DFT results

PdSe (F$\bar{4}$3m, #216) by SevenNet-l3i5 (machine-learned potential) => structural energy difference relative to the P42/m form 59.15 meV atom⁻¹
PtSe (Fm$\bar{3}$m, #225) by DFT (LDA) (remark: doubtful: it includes the strain energy of another functional's geometry) => structural energy difference relative to the P42/m form 189.2 meV atom⁻¹